trigonal titanium vanadium molybdenum nitride (TiVMo2N4) (space group P3m1), substitutional tin impurity at the vanadium site, 1 in 4 by DFT-PBEsol (remark: doubtful: the cells may differ in a second way, such as a distortion that only some of them made, so their differences needn't come from the stated change) => average DOS within approximately ±0.4 eV of the Fermi level 0.440 states/eV per atom